First-principles data

We ran rev-vdW-DF2 on orthorhombic ordered Sn₀.₅Ge₀.₅Se (space group Cmc2₁) and found that its heat of formation is -0.3 eV/atom. When YSc2N3 (space group Immm) is calculated with WC, the heat of formation is -2.0 eV/atom. We ran LDA on tetragonal ordered Sn₀.₅Si₀.₅O₂ (space group P-42₁m) (remark: doubtful: it includes the strain energy of another functional's geometry) and found that its heat of formation is -2.4 eV/atom. When Sn2Mo2S3Te5 (space group Pm) is calculated with r2SCAN (remark: doubtful: it includes the strain energy of another functional's geometry), the heat of formation is -0.3 eV/atom. When tetragonal Ag1 Co1 Mg2 (space group P4/mmm) is calculated with r2SCAN (remark: doubtful: it includes the strain energy of another functional's geometry), the heat of formation is 0.1 eV/atom. When W2S3Se (space group P-6m2) (P-6m2 order with 15% unlike pairs) is calculated with SevenNet-l3i5 (machine-learned potential) (remark: doubtful: it includes the strain energy of another functional's geometry), the heat of formation is -0.7 eV/atom. When In2Ga2SSe3 (space group P3m1) is calculated with LDA (remark: doubtful: it includes the strain energy of another functional's geometry), the heat of formation is -0.5 eV/atom. When monoclinic Ag1 Cu4 Pt1 (space group Pm) is calculated with PBE, the heat of formation is 0.0 eV/atom. When rhombohedral Ge1 O4 Zn3 (space group R3m) is calculated with vdW-DF-cx (remark: doubtful: it includes the strain energy of another functional's geometry), the heat of formation is -1.5 eV/atom. We ran PBEsol on rhombohedral ordered Zr₀.₅Ti₀.₅S₂ (space group R-3m) and found that its heat of formation is -1.2 eV/atom. We ran SevenNet-l3i5 (machine-learned potential) on Ni3Au (space group R-3m) and found that its heat of formation is 0.2 eV/atom. When Al2AsPO8 (space group P222) is calculated with LDA (remark: doubtful: it includes the strain energy of another functional's geometry), the heat of formation is -2.1 eV/atom. We ran PBEsol on Fe4ZnB4Si (space group Cmmm) (spins ferromagnetic) and found that its heat of formation is -0.3 eV/atom. We ran SevenNet-0 (machine-learned potential) on Cu2SSe (space group P-6m2) and found that its heat of formation is -0.1 eV/atom. As measured, TaN (phase not stated) has a formation enthalpy of -58.2 kcal/mol (298 K). We ran PBEsol on δ-TaN (space group Fm-3m) and found that its heat of formation is -1.1 eV/atom. When In2GaAlAs4 (space group P3m1) is calculated with PBE, the heat of formation is -0.3 eV/atom. When Li2AlGa2As (space group P3m1) is calculated with PET-OMAD-S (machine-learned potential), the heat of formation is -0.3 eV/atom. We ran MACE-MPA-0 (machine-learned potential) on rhombohedral Al2 As4 Ga3 Sb1 (space group R3m) and found that its heat of formation is -0.3 eV/atom. We ran PBE on KNbSe3 (space group R3m) and found that its heat of formation is -0.8 eV/atom. When orthorhombic ordered Na₀.₅Li₁.₅Se (space group Cmme) is calculated with PET-OMat-S (machine-learned potential), the heat of formation is -1.0 eV/atom. When rhombohedral C1 Nb1 Si1 Zr1 (space group R3m) is calculated with PBEsol, the heat of formation is -0.6 eV/atom. We ran PBE on trigonal C2 Mo1 Si1 (space group P3m1) and found that its heat of formation is 0.2 eV/atom. When TiPtS4 (space group P2/m) is calculated with PBE (remark: doubtful: it includes the strain energy of another functional's geometry), the heat of formation is -0.8 eV/atom. When MgSn2ZnO4 (space group P4mm) is calculated with PBE+D3(BJ), the heat of formation is -1.5 eV/atom.